Computed values

[r2SCAN+rVV10] 4H-SiC(11-20) with hydrogen surface termination, neutral O atom on C's site, simulation box cross-sectional area: 1.07 nm2 (remark: this method missed its lab check; includes a rearrangement of the surface; the dopant has lost some of that site's bonds): segregation energy from the fifth atomic layer to the fourth atomic layer (negative if favourable) = 0.10 eV